Simulation summary

| compound | symmetry | system | functional | remark | result |
|---|---|---|---|---|---|
| monoclinic HfO<sub>2</sub> | P2<sub>1</sub>/c | nearest-neighbor Cu<sub>i</sub>–Sc<sub>Hf</sub> pair, net spin 0 μB at charge 0 and 1 μB at charge -1, in a metastable form at charge 0 | DD-r2SCAN | one charge is never the lowest (negative U); the host also self-traps holes; such values missed their lab check | vertical PL energy, valence band hole captured by the defect at q = -1 4.34 eV |
| cubic Y2O3 | Ia-3 | Si on Y's site, on the Y site with 6 O neighbours at a mean 2.28 Å, net spin 1 μB at charge 0 and 0 μB at charge -1, in a metastable form at charge 0 | r²SCAN | it has rearranged away from the named sites; one charge is never the lowest (negative U); such energies were too low in their lab check | vertical emission energy for recombination of a conduction band electron with the defect in charge state 0 0.23 eV; E<sub>opt</sub> (vertical), electron photoionization to the conduction band from charge -1 2.99 eV |
| bixbyite In<sub>2</sub>O<sub>3</sub> | Ia-3 | nearest-neighbor V<sub>In</sub>–N<sub>O</sub> pair, on the In site with 6 O neighbours at a mean 2.19 Å, net spin 1 μB at charge +1 and 2 μB at charge 0, in a metastable form at charge +1 | DD-r2SCAN | one charge is never the lowest (negative U); the host also self-traps holes; such values missed their lab check | vertical PL energy, valence band hole captured by the defect at q = 0 0.64 eV |
| HfZrO<sub>4</sub> | Pc | N<sub>i</sub>, net spin 1 μB at charge 0 and 0 μB at charge -1 | HISS | such values missed their lab check | vertical emission energy for recombination of a conduction band electron with the defect in charge state 0 1.39 eV; E<sub>opt</sub> (vertical), electron photoionization to the conduction band from charge -1 5.14 eV |
| baddeleyite (ZrO<sub>2</sub>) | - | C<sub>i</sub>, net spin 1 μB at charge -3 and 0 μB at charge -4, in a metastable form at charge -4 | DD-r2SCAN | one charge is never the lowest (negative U); the same atoms are lower as another defect; such values missed their lab check | vertical emission energy for recombination of a conduction band electron with the defect in charge state -3 0.07 eV; E<sub>opt</sub> (vertical), electron photoionization to the conduction band from charge -4 2.78 eV |
| Si-I | - | nearest-neighbor O<sub>i</sub>–Al<sub>Si</sub> pair, net spin 1 μB at charge 0 and 0 μB at charge -1 | HISS | one charge is never the lowest (negative U); such values missed their lab check | vertical emission energy for recombination of a conduction band electron with the defect in charge state 0 0.72 eV; E<sub>abs</sub> for hole photoemission to the valence band from q = 0 (vertical) 0.70 eV |
| beta-Si3N4 | P63/m | P on Si's site next to interstitial O, net spin 0 μB at charge +1 and 1 μB at charge 0, in a metastable form at charge 0 | HISS | the pair isn't bound at some charges; such values missed their lab check | vertical emission energy for recombination of a conduction band electron with the defect in charge state +1 0.43 eV; E<sub>opt</sub> (vertical), electron photoionization to the conduction band from charge 0 3.92 eV; vertical PL energy, valence band hole captured by the defect at q = 0 2.70 eV; E<sub>abs</sub> for hole photoemission to the valence band from q = +1 (vertical) 6.20 eV |
| 4H-SiC | - | nearest-neighbor Mg<sub>Si</sub>–Mg<sub>Si</sub> pair, on the hexagonal site of Si and the quasi-cubic site of Si, net spin 3 μB at charge -1 and 2 μB at charge -2, in a metastable form at charge -2 | r²SCAN | the spin is unsure; the pair isn't bound at some charges; such energies were too low in their lab check | vertical emission energy for recombination of a conduction band electron with the defect in charge state -1 1.56 eV; E<sub>opt</sub> (vertical), electron photoionization to the conduction band from charge -2 1.98 eV; vertical PL energy, valence band hole captured by the defect at q = -2 0.63 eV; E<sub>abs</sub> for hole photoemission to the valence band from q = -1 (vertical) 1.04 eV |